Computed values

[DFT (r2SCAN)] La5RhSn2 [Pbam]: number of electrons in occupied 5d states per La atom = 2.1, normalized first moment of the occupied La 5d projected density of states about EF = -1.65 eV, number of electrons in occupied 4f states per La atom = 0.1, normalized first moment of the occupied La 4f projected density of states about EF = -1.53 eV, number of electrons in occupied 4d states per Rh atom = 8.2, normalized first moment of the occupied Rh 4d projected density of states about EF = -2.87 eV